Calculated properties

transition-state theory on r2SCAN+rVV10 predicts that MoCl5 adsorbed on a full inhibitor layer of benzotriazole (bound by benzotriazole → C6H5N3*; 2.0 per nm²) on clean (110) surface of molybdenum (1.54 nm² cell) (remark: not checked against measurements; the inhibitors move aside, over an unknown barrier; with estimated vibrations) has an Arrhenius activation energy of molecular desorption at 400 °C of 3.76 eV, a log10 of the frequency factor for molecular desorption in s⁻¹ at 400 °C of 18.1, a common logarithm of k_des in s⁻¹ for the molecularly adsorbed species leaving intact at 250 °C of -18.2, a common logarithm of k_des in s⁻¹ for the molecularly adsorbed species leaving intact at 400 °C of -10.1 and a common logarithm of k_des in s⁻¹ for the molecularly adsorbed species leaving intact at 550 °C of -5.0. optB86b-vdW on r2SCAN geometries gives nickel diffusing by the vacancy mechanism in Ta2C (space group P-3m1, #164) (on Ta's site, paired with a vacancy of Ta, rich limits set by the pure elements or spontaneous vacancies, ignoring other compounds) (remark: the same calculation in r2SCAN missed its lab check; diffusion in real samples may be far faster) a Q with thermal equilibrium vacancies (Ta-rich limit) of 7.86 eV and a Q with thermal equilibrium vacancies (C-rich limit) of 6.87 eV. r2SCAN on HSE06 geometries predicts that a vacancy–boron defect pair (v_N–B_Si) in β-Si3N4 (charge +1, spin 1/2, on the N site with 3 Si at a mean 1.73 Å, about Cs symmetry, nucleus: N with 3 Si at 1.70 to 1.75 Å, 1.7 Å from the atom with the most spin, mean of 2 alike) (remark: this charge is never the stable one) has a C_Q(¹⁴N) of -2.21 MHz and a N↑ − N↓ in the atom's Voronoi cell of 0.036 electrons. LDA on r2SCAN+rVV10 geometries gives a vacancy of O at the head-to-tail 90° domain wall on (011) in polar orthorhombic (Pca21) HfO2 (a twin that exchanges b and c, by the operation (a,c,b), charge 0, defect at (0.25, 0.75, 0.75) of the non-polar parent's cell, 3-fold O site, one defect per 74 Å² of wall, wall moving with oxygen staying in its cation tetrahedron) (remark: not checked against measurements) an energy barrier for moving the defect-free domain wall over the same wall area of 0.088 eV. HSE06 gives an O vacancy in amorphous In-Zn oxide (In:Zn = 1:1) (mean over 4 sites with 2 In + 2 Zn around the O site) (remark: a learned potential made the glass; probably too shallow; leaves out levels buried in the valence band; some of its traps are shallow in r2SCAN, and may ionise in a larger cell) an occupied Kohn-Sham defect level with respect to the conduction band edge, charge 0 of -0.75 eV. r2SCAN+rVV10 predicts that a C atom (in C4H10O3P; bonded to 3 H and C) of reacted BuPO3H2 (split into C4H10O3P (on Si) and H (on O)) on amorphous SiO2 after drying, with 1.4 free OH/nm² and exposed, strained Si centers (coverage 0.69 per nm²) (remark: one small patch, and a learned potential made the glass; the surface is metastable, as it has a lower form; other products may be lower) has a r(C-H) of 1.09 angstrom, a r(C-C) of 1.52 angstrom and a perpendicular height above the outermost heavy atom of the adsorbate-free substrate of 2.8 angstrom. ωB97X-D3(BJ) predicts that the gas-phase formation of WClF5 and Al(CH3)2F from WF6 and Al(CH3)2Cl via ligand exchange has a molar entropy of the transition structure for elementary step 1 of 2 on the singlet PES relative to the separated reactants (298 K, 1 bar) of -163.8 J/(mol K) and a ΔZPE‡ relative to separated reactants (singlet path, step 1 of 2) of 4.2 kJ mol⁻¹. r²SCAN gives sulfur impurity at the CSL Σ9 (221)[1-10] symmetric tilt boundary in fcc silver (most stable site, one solute atom per 0.76 nm²) a minimum S-Ag distance from the solute of 2.65 angstrom, a Bader charge of the S solute of -0.71 e and a Voronoi volume V_V of solute S of 17.5 Å3. B3LYP-D4/C-PCM with no outer waters gives [SbF5(OH)]- (solvent: water) (octahedral, singlet) a shortest Sb–F bond length of 1.943 angstrom, a longest Sb–F bond distance of 1.949 angstrom and a length of the Sb–O(H) bond of 1.955 angstrom. HSE06 on r2SCAN geometries gives a Zn atom (bonded to 4 O; 2.95 Å from the defect) at an O vacancy (charge +2; the missing O was bonded to 2 In and 2 Zn; nearest metals In at 2.2 Å, In at 2.4 Å, Zn at 2.7 Å, Zn at 2.9 Å and Zn at 3.1 Å) in amorphous phase of InGaZnO4 (270 K/ps quench) (remark: such values missed their lab check; a learned potential made the glass) a C_Q(⁶⁷Zn) of 24.5 MHz. ωB97M-V//ωB97X-D3(BJ) gives the reaction CHF2CH2⁺(g, rearranged) → C2H3F(g) + F⁺(g) (parent molecule: 2,2-difluoroethyl radical) (remark: not checked against measurements) a D(0 K) of 12.25 eV. r2SCAN with HSE06 band edges predicts that interstitial Ar in C (space group Fd-3m) (remark: the carriers may be the host's own; a lower state may be missing; the host's gap may be too narrow) has a (+1/0) thermodynamic transition level above the valence band edge of 1.56 eV and a (+1/0) thermodynamic transition level below the conduction band edge of 3.74 eV. HISS gives interstitial H in amorphous In-Ga-Zn-O with an In:Ga:Zn atomic ratio of 1:3:2 (remark: a learned potential made the glass; the activation energy is too high, to judge by measurements) a σ_Em,LR over samples, from the deepest site, q = +1 of 0.22 eV. r²SCAN predicts that O on As's site next to interstitial H in zinc-blende AlAs (space group F-43m) (charge 0, Cs symmetry, local vibrational mode: the highest of 10 found about its light atoms, mainly a stretch of Al-H) (remark: further local modes may be missing; rough, as the stretch pulls hard on its neighbours) has a Δω_harm (H→D at the defect) of -463.0 cm⁻¹ and a harmonic H/D frequency ratio with the defect's H replaced by D of 1.401. rev-vdW-DF2 gives Al(acetylacetonate)I2/IrAl(110) (Al/Ir-terminated) (acac: acetylacetonate) (remark: this method missed its lab check on binding energies; some starts fell apart, so it may be short-lived) an adsorption free energy in the harmonic approximation at 200 °C and 10 Pa of -0.84 eV, an adsorption free energy in the harmonic approximation at 300 °C and 10 Pa of -0.50 eV and an adsorption free energy in the harmonic approximation at 400 °C and 10 Pa of -0.16 eV. dielectric-dependent range-separated hybrid r2SCAN predicts that Se interstitial impurity inside a free-standing trigonal-prismatic (2H) WSe2 monolayer (remark: the same atoms are lower as another defect; such values missed their lab check) has a (+2/+1) thermodynamic transition level above the valence band edge of 0.16 eV, a (+2/+1) thermodynamic transition level below the conduction band edge of 2.42 eV, a (+2/+1) charge transition level relative to the vacuum level of -5.61 eV, a (+1/0) thermodynamic transition level above the valence band edge of 1.09 eV, a (+1/0) thermodynamic transition level below the conduction band edge of 1.49 eV and a (+1/0) charge transition level relative to the vacuum level of -4.68 eV.